First-principles data

AlCaSi (space group #109), Ga atom occupying a Si lattice site (Ga_Si), sublattice concentration 1/10; r2SCAN+SOC; density of states N(E) averaged over approximately E_F ± 0.4 eV: 0.359 states/eV per atom